{"compound": "CsEu(SeO4)2", "space_group": "R-3", "method": "r2SCAN", "net magnetic moment [μB/atom]": 0.50}
{"compound": "tetragonal Ra₂MnSi₂O₇", "space_group": "#113", "method": "r2SCAN+U", "net magnetic moment [μB/atom]": 0.00}
{"compound": "tetragonal LiEuBr₄", "space_group": "#88", "method": "r2SCAN+rVV10", "net magnetic moment [μB/atom]": 1.00}
{"compound": "tetragonal La₂VAgN", "space_group": "#123", "method": "r2SCAN", "net magnetic moment [μB/atom]": 0.47}
{"compound": "tetragonal Ni₄Rh", "space_group": "#87", "method": "r2SCAN", "net magnetic moment [μB/atom]": 0.79}
{"compound": "triclinic (NH₄)₂Co(H₂P₂O₇)₂·2H₂O", "space_group": "#2", "method": "r2SCAN+U+rVV10", "net magnetic moment [μB/atom]": 0.08}
{"compound": "Cu3NiF6", "space_group": "P-1", "method": "r2SCAN+U", "net magnetic moment [μB/atom]": 0.00}
{"compound": "orthorhombic GdOsB₄", "space_group": "#55", "method": "r2SCAN", "net magnetic moment [μB/atom]": 0.00}
{"compound": "orthorhombic KZrVF₇", "space_group": "#52", "method": "r2SCAN+U", "net magnetic moment [μB/atom]": 0.30}
{"compound": "triclinic BaAg₂AlF₈", "space_group": "#2", "method": "r2SCAN", "net magnetic moment [μB/atom]": 0.08}
{"compound": "rhombohedral Rb₃Ce₃PaTe₈", "space_group": "#166", "method": "r2SCAN+rVV10", "net magnetic moment [μB/atom]": 0.27}
{"compound": "rhombohedral GdGaF₆", "space_group": "#148", "method": "r2SCAN", "net magnetic moment [μB/atom]": 0.88}
{"compound": "monoclinic BaEuF₅", "space_group": "#15", "method": "r2SCAN", "net magnetic moment [μB/atom]": 0.00}
{"compound": "WCo2Ir", "space_group": "Cmcm", "method": "r2SCAN", "net magnetic moment [μB/atom]": 0.00}
{"compound": "monoclinic Rb₂UI₄F₂", "space_group": "#12", "method": "r2SCAN+U", "net magnetic moment [μB/atom]": 0.22}
{"compound": "triclinic SrFe₂(P₂O₇)₂", "space_group": "#2", "method": "r2SCAN+U", "net magnetic moment [μB/atom]": 0.00}